Calculated properties

Ca5Si3 (I4/mcm) | r2SCAN | density ρ: 2.19 g/cc | energy above the lowest-energy combination of other phases: -4 meV per atom | E_coh per atom: 3.62 eV atom⁻¹ | N(E_F): 0.25 per eV per atom [measured: density = 2.22 g/cm³ (Cr5B3 type, single crystal, X-ray density)]
tetragonal Sc₂ZnGa₅ (P4/mmm) | r2SCAN | density ρ: 6.30 g/cc | energy above the lowest-energy combination of other phases: -6 meV per atom | E_coh per atom: 3.48 eV atom⁻¹ | N(E_F): 0.30 per eV per atom
trigonal Mg₂ZrRh₃ (P3̄m1) | r2SCAN | density ρ: 7.90 g/cc | energy above the lowest-energy combination of other phases: -2 meV per atom | E_coh per atom: 5.00 eV atom⁻¹ | N(E_F): 0.30 per eV per atom
cubic Hg₇Cd₂₄AuTe₃₂ (P4̄3m) | r2SCAN+rVV10 | density ρ: 6.31 g/cc | energy above the lowest-energy combination of other phases: 18 meV per atom | E_coh per atom: 2.30 eV atom⁻¹ | N(E_F): 0.21 per eV per atom
hexagonal Te₂Se (P6₃mc) | r2SCAN+D4 | density ρ: 6.02 g/cc | energy above the lowest-energy combination of other phases: 61 meV per atom
Zn2VN3 (Cmc21) | r2SCAN | density ρ: 5.39 g/cc | energy above the lowest-energy combination of other phases: -126 meV per atom | E_coh per atom: 4.24 eV atom⁻¹
trigonal Sc₃Sb₂S (P3̄m1) | r2SCAN | density ρ: 5.01 g/cc | energy above the lowest-energy combination of other phases: 63 meV per atom | E_coh per atom: 4.75 eV atom⁻¹ | N(E_F): 0.32 per eV per atom
BaHoAgS3 (C2/m) | HSE06 | density ρ: 5.70 g/cc | energy above the lowest-energy combination of other phases: 9 meV per atom
Mn3Al5 (P4/mmm), no spin | r2SCAN | density ρ: 4.89 g/cc | E_coh per atom: 3.46 eV atom⁻¹ | N(E_F): 1.63 per eV per atom
tetragonal Gd₂RuGa₄Sn₂ (I4/mmm) | r2SCAN | density ρ: 7.96 g/cc | energy above the lowest-energy combination of other phases: 22 meV per atom | E_coh per atom: 4.16 eV atom⁻¹ | N(E_F): 0.32 per eV per atom
orthorhombic ZrMoN₂ (Pnma) | r2SCANh | density ρ: 8.17 g/cc | energy above the lowest-energy combination of other phases: -36 meV per atom
MoRu3 (P-6m2) | revTPSS | density ρ: 11.94 g/cc | N(E_F): 0.99 per eV per atom
orthorhombic LaZrPt (Pnma) | r2SCAN | density ρ: 9.50 g/cc | energy above the lowest-energy combination of other phases: 48 meV per atom | E_coh per atom: 5.95 eV atom⁻¹ | N(E_F): 0.98 per eV per atom
weberite Cd₂Sb₂O₇ | r2SCAN | density ρ: 7.04 g/cc | energy above the lowest-energy combination of other phases: 12 meV per atom | E_coh per atom: 4.00 eV atom⁻¹
monoclinic Y₁₅CoO₁₆(O₂)₈ (Cm) | PBE0 | density ρ: 5.23 g/cc | energy above the lowest-energy combination of other phases: 62 meV per atom
tetragonal YCu₂Zn₉ (I4₁/amd) | r2SCAN | density ρ: 7.57 g/cc | energy above the lowest-energy combination of other phases: -10 meV per atom | E_coh per atom: 2.37 eV atom⁻¹ | N(E_F): 0.22 per eV per atom
BaThPd2P2 (P-3m1) | r2SCAN | density ρ: 8.01 g/cc | energy above the lowest-energy combination of other phases: -40 meV per atom | E_coh per atom: 5.12 eV atom⁻¹ | N(E_F): 0.11 per eV per atom
trigonal HfAl₄C₄ (P3̄m1) | r2SCAN | density ρ: 5.29 g/cc | energy above the lowest-energy combination of other phases: 12 meV per atom | E_coh per atom: 6.09 eV atom⁻¹ | N(E_F): 0.12 per eV per atom
triclinic Sr₄SnN₄ (P1̄) | r2SCAN+rVV10 | density ρ: 5.07 g/cc | energy above the lowest-energy combination of other phases: 23 meV per atom | E_coh per atom: 4.14 eV atom⁻¹
cubic BaSr₇Ti₈O₂₄ (Pm3̄m) | r2SCAN | density ρ: 5.24 g/cc | energy above the lowest-energy combination of other phases: 3 meV per atom | E_coh per atom: 6.45 eV atom⁻¹
Ag2Al2TeSe3 (C2) | r2SCAN+rVV10 | density ρ: 5.13 g/cc | energy above the lowest-energy combination of other phases: 26 meV per atom | E_coh per atom: 3.67 eV atom⁻¹
orthorhombic BaTiO₃ | r2SCAN | density ρ: 5.94 g/cc | energy above the lowest-energy combination of other phases: -40 meV per atom | E_coh per atom: 6.44 eV atom⁻¹ [measured: BaTiO3 (P4mm): density = 6012 kg/m³]
hexagonal HfPtGa (P6̄2c) | r2SCAN | density ρ: 14.26 g/cc | energy above the lowest-energy combination of other phases: -121 meV per atom | E_coh per atom: 6.00 eV atom⁻¹ | N(E_F): 0.34 per eV per atom
monoclinic Cs₆InAs₃ (P2₁/m) | r2SCAN | density ρ: 4.64 g/cc | energy above the lowest-energy combination of other phases: -42 meV per atom | E_coh per atom: 2.08 eV atom⁻¹
orthorhombic Gd₃FeO₆ (Cmc2₁) | r2SCAN | density ρ: 7.46 g/cc | energy above the lowest-energy combination of other phases: 0 meV per atom | E_coh per atom: 6.62 eV atom⁻¹
hexagonal Pt₂GaSb (P6̄m2) | r2SCAN | density ρ: 12.80 g/cc | energy above the lowest-energy combination of other phases: 42 meV per atom | E_coh per atom: 4.74 eV atom⁻¹ | N(E_F): 0.36 per eV per atom
monoclinic LaCoN₃ (C2/m) | r2SCAN | density ρ: 5.07 g/cc | energy above the lowest-energy combination of other phases: 36 meV per atom | E_coh per atom: 5.21 eV atom⁻¹
Ga3W(NO2)4(NO3)16 (P1) | r2SCAN | density ρ: 2.44 g/cc | energy above the lowest-energy combination of other phases: 51 meV per atom | E_coh per atom: 3.79 eV atom⁻¹
tetragonal Pr₂WC₂ (P4₂/mnm) | r2SCAN | density ρ: 9.06 g/cc | energy above the lowest-energy combination of other phases: -30 meV per atom | N(E_F): 0.52 per eV per atom
orthorhombic Co₂AlO₄ (Imma) | r2SCAN | density ρ: 5.28 g/cc | energy above the lowest-energy combination of other phases: 0 meV per atom | E_coh per atom: 5.51 eV atom⁻¹
tetragonal Cs₃Ca₂I₂Cl₅ (I4/mmm) | r2SCAN | density ρ: 3.40 g/cc | energy above the lowest-energy combination of other phases: 0 meV per atom | E_coh per atom: 3.66 eV atom⁻¹
rhombohedral ZnGaPS (R3m) | r2SCAN | density ρ: 4.12 g/cc | energy above the lowest-energy combination of other phases: 25 meV per atom | E_coh per atom: 3.39 eV atom⁻¹